At the CCSD(T)//ωB97X-D3(BJ) level, gaseous BHCl (name: chlorohydridoboron) (remark: not checked against measurements; spin-contaminated) shows a VEA of 0.17 eV.